First-principles data

With HISS+SOC, we obtain for tetragonal Lu3Si2N3O4 [I-4m2, #119] a calculated band gap of 3.74 eV.